DFT results

formula & symmetry & case & theory & remark & result \\
\hline
amorphous InGaZnO4 of low density (4.75 g/cm³) & - & O atom (neighbours Ga at 1.99 Å (which has 5 O), In at 2.01 Å (4 O), Zn at 2.02 Å (4 O); 2.78 Å from the defect) at interstitial H (charge -1; as H on metal; nearest metals Zn at 1.6 Å, In at 2.5 Å, Zn at 2.7 Å, Zn at 3.0 Å and In at 3.1 Å) & r2SCAN ΔSCF & not checked against measurements; a learned potential made the glass; usually not the lowest form at this charge; includes a lasting rearrangement of the glass; without the cell's charged background, about 0.2 eV higher per unit of positive charge & ΔBE(O 1s) relative to the O mean in the defect-free film -1.04 eV \\
hydroxylated α-quartz SiO2(0001) (9.7 geminal OH/nm²) & - & O atom (bonded to O and Si of the surface) of adsorbed atomic O, coverage 0.70 per nm² & PBEsol ΔSCF on r2SCAN+rVV10 geometries & not checked against measurements; at best metastable, as a reacted form is lower; a bond of the surface opens; less sure, as electrons probably drifted into a level that the hole pulls down & XPS chemical shift of O 1s vs. O bonded to 2 H in H2O(g) -0.96 eV \\
m-HfO2 & - & Ru_i, charge 0, atom: O with 1 Ru at 2.08 Å and 3 Hf at 2.08 to 2.21 Å, 2.1 Å from the defect & PBEsol ΔSCF on r2SCAN geometries & such values missed their lab check & ΔE_B(O 1s) relative to the same site in the perfect lattice 0.54 eV; O 1s binding energy minus its site-averaged value in the defect-free lattice 0.30 eV \\
amorphous In-Zn oxide (In:Zn = 1:3) & - & O atom (of a hydroxyl; neighbours Zn at 2.07 Å (which has 4 O), Zn at 2.13 Å (4 O), Zn at 2.24 Å (4 O); H at 0.988 Å; 0.99 Å from the defect) at interstitial H (charge -1; as a hydroxyl; nearest metals Zn at 2.2 Å, Zn at 2.4 Å, Zn at 2.4 Å, Zn at 2.4 Å and Zn at 2.4 Å) & HSE06 ΔSCF on r2SCAN geometries & a learned potential made the glass; it may ionize in a larger cell; metals trap two of the electrons, and in HSE06 such forms are almost never as stable as charge +1; without the cell's charged background, about 0.2 eV higher per unit of positive charge & ΔBE(O 1s) relative to the O mean in the defect-free film 0.94 eV \\
amorphous indium gallium zinc oxide with an atomic ratio of In:Ga:Zn = 2:1:2 & - & O atom (of a hydroxyl; neighbours Ga at 1.93 Å (which has 5 O), Zn at 2.12 Å (5 O), In at 2.27 Å (5 O); H at 1.017 Å; 1.02 Å from the defect) at an O vacancy holding two H (charge +2; as one H on metal and a hydroxyl; the missing O was bonded to 2 In, 1 Ga and 1 Zn; nearest metals Zn at 1.9 Å, In at 2.2 Å, Ga at 2.4 Å, In at 2.6 Å and Zn at 3.2 Å) & HSE06 ΔSCF on r2SCAN geometries & a learned potential made the glass; without the cell's charged background, about 0.2 eV higher per unit of positive charge & ΔBE(O 1s) relative to the O mean in the defect-free film 1.77 eV \\
film of HfO2 on SiO2-covered Si(001) & - & O atom (bonded to 1 Si at 1.61 Å and 1 Hf at 2.01 Å with an angle of 141°; 0.1 Å into the amorphous SiO2 from the SiO2/HfO2 interface nearest the channel's lower face) in a stack & r2SCAN ΔSCF on HSE06 geometries & atoms' shifts narrowly missed their lab check; one small model of the interface & shift in oxygen 1s binding energy from the average for atoms inside the amorphous SiO2 layer atop the channel -1.36 eV \\
alpha-SnO & P4/nmm & V_O–V_Sn complex, charge 0, atom: O with 3 Sn at 2.09 to 2.13 Å, 2.5 Å from the defect & r2SCAN ΔSCF & such values missed their lab check & ΔE_B(O 1s) relative to the perfect crystal -0.37 eV; initial-state contribution to the O 1s core-level shift relative to the perfect crystal -0.54 eV; final-state contribution to the O 1s core-level shift relative to the perfect crystal 0.17 eV \\
amorphous In-Ga-Zn oxide (In:Ga:Zn = 3:1:2) & - & O atom (neighbours Ga at 1.85 Å (which has 3 O), Ga at 1.93 Å (4 O), Zn at 2.02 Å (4 O), Zn at 2.49 Å (5 O); 2.69 Å from the defect) at an O vacancy holding one H (charge +1; as H on metal; the missing O was bonded to 1 In, 1 Ga and 2 Zn; nearest metals Ga at 1.7 Å, In at 2.2 Å, Zn at 2.9 Å, Zn at 3.0 Å and Zn at 3.0 Å) & HSE06 ΔSCF on r2SCAN geometries & not checked against measurements; a learned potential made the glass; includes a lasting rearrangement of the glass; without the cell's charged background, about 0.2 eV higher per unit of positive charge & ΔBE(O 1s) relative to the O mean in the defect-free film 0.47 eV \\
silicon (100) surface (2×1) whose dimers each carry one hydrogen atom and one OH group, with all the groups on the same side of the row & - & O atom (in C7H6O; bonded to C, and to Si of the surface) of reacted benzaldehyde (inserted into a surface Si-Si bond), coverage 0.85 per nm² & PBEsol ΔSCF on r2SCAN+rVV10 geometries & not checked against measurements; other products may be lower & core-level O 1s binding-energy shift (relative to O bonded to C in gaseous benzaldehyde) -1.28 eV \\
c-In2O3 & - & Li_In, charge -2, on the In site with 6 O at 2.13 to 2.23 Å, atom: O with 1 Li at 2.06 Å and 3 In at 2.13 to 2.17 Å, 2.1 Å from the defect & HSE06 ΔSCF on r2SCAN geometries & such values missed their lab check & ΔE_B(O 1s) relative to the perfect crystal -1.31 eV \\
amorphous indium gallium zinc oxide with an atomic ratio of In:Ga:Zn = 2:1:1 & - & O atom (neighbours Zn at 1.86 Å (which has 4 O), In at 2.09 Å (5 O), In at 2.11 Å (6 O); 3.68 Å from the defect) at interstitial H (charge -1; as H on metal; nearest metals In at 1.8 Å, Ga at 2.4 Å, In at 2.6 Å, In at 3.2 Å and Zn at 3.4 Å) & LAK ΔSCF on r2SCAN geometries & not checked against measurements; a learned potential made the glass; usually not the lowest form at this charge; includes a lasting rearrangement of the glass; without the cell's charged background, about 0.2 eV higher per unit of positive charge & ΔBE(O 1s) relative to the O mean in the defect-free film -0.54 eV \\
monoclinic HfO2(010) between W(110) electrodes & - & O atom (bonded to 3 Hf at 2.04 to 2.33 Å and 1 W at 2.06 Å; 2.1 Å into the monoclinic HfO2(010) from the electrode's outer plane) in a stack & PBEsol ΔSCF on r2SCAN geometries & atoms' shifts narrowly missed their lab check; one small model of the interface; the shift's zero is unsure by a few tenths of an eV & ΔE_B(O 1s) relative to the m-HfO2(010) average taken 3–5.5 Å from the metal electrode -0.09 eV; O 1s core-level shift in the initial-state approximation, relative to the average for atoms 3 to 5.5 Å from the metal in monoclinic HfO2(010) 0.24 eV; final-state component of ΔE_B(O 1s) relative to the average over sites 3–5.5 Å from the metal in monoclinic HfO2(010) -0.33 eV \\
anatase TiO2 & - & V_O–V_Ti complex, charge -2, atom: O with 2 Ti at 1.82 Å, 2.0 Å from the defect & r2SCAN ΔSCF & such values missed their lab check; HSE06 may give another structure & ΔE_B(O 1s) relative to the perfect crystal -0.58 eV; initial-state contribution to the O 1s core-level shift relative to the perfect crystal -0.45 eV; final-state contribution to the O 1s core-level shift relative to the perfect crystal -0.13 eV \\
O1 Zn1 & - & As_O, charge -1, atom: O with 4 Zn at 1.95 to 2.00 Å, 3.4 Å from the defect & r2SCAN ΔSCF & such values missed their lab check & ΔE_B(O 1s) relative to the perfect crystal -0.60 eV; initial-state contribution to the O 1s core-level shift relative to the perfect crystal -0.52 eV; final-state contribution to the O 1s core-level shift relative to the perfect crystal -0.08 eV \\
amorphous Al2O3 on amorphous InGaZn4O7 & - & O atom (bonded to 2 Al at 1.73 to 1.78 Å and 1 Zn at 2.10 Å; 2.6 Å from the defect's centre; 0.2 Å into the amorphous InGaZn4O7 from the interface) at C on O's site with added H (charge -1; 1.6 Å into the amorphous InGaZn4O7 from the interface) in a stack & r2SCAN ΔSCF on HSE06 geometries & atoms' shifts narrowly missed their lab check; one small model of the interface; a lower structure may be missing & O 1s chemical shift relative to the same atom in the absence of the defect -0.67 eV \\
bare (110)-oriented molybdenum surface & - & O atom (bonded to H, and to 3 Mo of the surface) of intact adsorbed OH, coverage 0.89 per nm² & PBEsol ΔSCF on r2SCAN+rVV10 geometries & not checked against measurements & work-function-corrected O 1s binding energy shift vs. O with 2 bonded H neighbours in H2O vapour (Φ of the adsorbate-free surface added) -2.65 eV \\
amorphous SiO2 between Mo(110) electrodes with 1.8 more O per nm² & - & O atom (bonded to 1 Si at 1.66 Å and 2 Mo at 2.11 to 2.29 Å; 1.7 Å into the amorphous SiO2 from the electrode's outer plane) in a stack & LAK ΔSCF on r2SCAN geometries & atoms' shifts narrowly missed their lab check; one small model of the interface; the stack has a lower, rebuilt form; the shift's zero is unsure by a few tenths of an eV & O 1s core-level shift with respect to the mean binding energy in a-SiO2 3–5.5 Å from the metal -2.06 eV \\
amorphous indium gallium oxide with an atomic In:Ga ratio of 1:5 & - & O atom (neighbours Ga at 1.85 Å (which has 4 O), Ga at 1.94 Å (6 O), Ga at 1.96 Å (5 O); 3.19 Å from the defect) at an O vacancy holding one H (charge +1; as H on metal; the missing O was bonded to 1 In and 3 Ga; nearest metals Ga at 2.0 Å, In at 2.3 Å, Ga at 2.4 Å, Ga at 2.9 Å and In at 3.6 Å) & HSE06 ΔSCF on r2SCAN geometries & not checked against measurements; a learned potential made the glass; without the cell's charged background, about 0.2 eV higher per unit of positive charge & ΔBE(O 1s) relative to the O mean in the defect-free film 0.25 eV \\
Mg1 O1 & - & B_Mg, charge -1, atom: O with 1 B at 1.36 Å and 5 Mg at 2.20 to 2.23 Å, 1.4 Å from the defect & HSE06 ΔSCF on r2SCAN geometries & such values missed their lab check & ΔE_B(O 1s) relative to the perfect crystal 1.90 eV \\
m-phase HfO2(010) film between TiN(001) contacts with 3.7 added oxygen atoms per square nanometer & - & added O atom (bonded to 5 Ti at 2.05 to 2.29 Å; 2.3 Å into the electrode from the electrode's outer plane) at interstitial O (2.3 Å into the electrode from the electrode's outer plane) in a stack & r2SCAN ΔSCF & atoms' shifts narrowly missed their lab check; one small model of the interface; includes a wider rearrangement of the stack; atoms move off their sites; the shift's zero is unsure by a few tenths of an eV; includes this model's interface dipole & ΔBE(O 1s) vs. the defect-free m-HfO2(010) mean at 3–5.5 Å from the metal -0.20 eV \\
amorphous indium gallium oxide with an atomic In:Ga ratio of 1:1 & - & O atom (neighbours Ga at 1.86 Å (which has 5 O), Ga at 1.88 Å (6 O), In at 2.07 Å (4 O); 3.52 Å from the defect) at an O vacancy (charge 0; the missing O was bonded to 1 In and 3 Ga; nearest metals In at 1.5 Å, Ga at 1.6 Å, Ga at 2.7 Å, Ga at 2.7 Å and Ga at 3.1 Å) & LAK ΔSCF on r2SCAN geometries & not checked against measurements; a learned potential made the glass; includes a lasting rearrangement of the glass & ΔBE(O 1s) relative to the O mean in the defect-free film -0.24 eV \\
non-crystalline HfO2 layer over a non-crystalline In3GaZn2O8 underlayer & - & O atom (bonded to 1 Ga at 1.86 Å, 1 Zn at 1.99 Å and 2 In at 2.20 to 2.25 Å; 1.7 Å into the amorphous In3GaZn2O8 from the interface) in a stack & r2SCAN ΔSCF on HSE06 geometries & atoms' shifts narrowly missed their lab check; one small model of the interface & O 1s BE shift (reference: mean peak position inside the amorphous In3GaZn2O8 film) 0.71 eV \\
pristine TiN(100) & - & O atom (in OH; bonded to H, and to Ti of the surface; donating an H bond to O; one of 2 alike) of reacted H2O2 (split into 2 × OH (on Ti)), coverage 0.86 per nm² & RPBE ΔSCF on r2SCAN+rVV10 geometries & not checked against measurements; other products may be lower & O 1s core-level shift (CLS) referenced to gas-phase H2O2 (O bonded to H and O) after addition of the adsorbate-free substrate's work function -7.68 eV \\
Al2O3/Al0.25Ga0.75N(0001) & - & O atom (bonded to 3 Al at 1.74 to 1.84 Å; 2.8 Å from the defect's centre; 5.1 Å into the amorphous Al2O3 from the interface at the Ga face (0001) of Al0.25Ga0.75N) at an O vacancy (charge 0; 3.2 Å into the amorphous Al2O3 from the interface at the N face (000-1) of Al0.25Ga0.75N) in a stack & r2SCAN ΔSCF on HSE06 geometries & atoms' shifts narrowly missed their lab check; one small model of the interface; the glass has partly ordered & O 1s chemical shift relative to the same atom in the absence of the defect -0.06 eV \\